First-principles data

formula & system & method & remark & lower limit of log10 of the uptake rate on W(110) over that on fluorinated Si3N4 (250 °C) & lower limit of log10 of the uptake rate on W(110) over that on fluorinated Si3N4 (350 °C) & upper limit of log10 of the uptake rate on W(110) over that on fluorinated Si3N4 (250 °C) & upper limit of log10 of the uptake rate on W(110) over that on fluorinated Si3N4 (350 °C) \\
\hline
bare W(110) versus amorphous Si3N4 with 4.3 F and 4.3 NH per nm² & initial uptake of tetrakis(dimethylamido)hafnium after the inhibitor aniline (100 Pa; a layer with a one-molecule gap in each cell wherever it stays), precursor pressure of 10 Pa & transition-state theory on optB88-vdW//r2SCAN+rVV10 (no better than guessing on published processes) & r2SCAN+rVV10 missed its lab check on sticking probabilities; first steps on ideal surfaces, not a film's selectivity; one patch of a glass that a learned potential made; the limits are for a further step that takes 1 s or no time; the slab has a lower form; this approach missed its lab check on selectivity; uptake on W(110) may be too high & 0.1 & 1.1 & 1.9 & 3.2 \\